First-principles data

When Br bound to the Al vacancy in TiAl3 in I4/mmm, No. 139 (lowest in energy of the symmetry-distinct Al sites) is calculated with PBEsol on rescaled r2SCAN geometries (remark: not checked against measurements), the common logarithm of the vacancy content per matrix atom that puts half of the Br in Br–vacancy complexes at 100 °C is -71.9, the common logarithm of the vacancy content per matrix atom that puts half of the Br in Br–vacancy complexes at 400 °C is -39.7 and the common logarithm of the vacancy content per matrix atom that puts half of the Br in Br–vacancy complexes at 800 °C is -24.7.
We ran r2SCAN+rVV10 on rescaled r2SCAN geometries on Br bound to the Si vacancy in Mo3Si in Pm-3n, No. 223 (remark: not checked against measurements; the small cell strains the interstitial, raising its energy) and found that its common logarithm of the vacancy content per matrix atom that puts half of the Br in Br–vacancy complexes at 100 °C is -114.5, its common logarithm of the vacancy content per matrix atom that puts half of the Br in Br–vacancy complexes at 400 °C is -63.9 and its common logarithm of the vacancy content per matrix atom that puts half of the Br in Br–vacancy complexes at 800 °C is -40.4.
We ran r²SCAN on Br bound to the Ti vacancy in Ti2N in P42/mnm, No. 136 (remark: not checked against measurements) and found that its common logarithm of the vacancy content per matrix atom that puts half of the Br in Br–vacancy complexes at 100 °C is -47.9, its common logarithm of the vacancy content per matrix atom that puts half of the Br in Br–vacancy complexes at 400 °C is -26.6 and its common logarithm of the vacancy content per matrix atom that puts half of the Br in Br–vacancy complexes at 800 °C is -16.7.